Simulation summary

HSEsol run on half-Heusler SnPtZr finished: theoretical VBM–CBM gap = 1.4 eV
HSE06 run on AlHg2AgS4 (I-42m, tetragonal) finished: theoretical VBM–CBM gap = 1.6 eV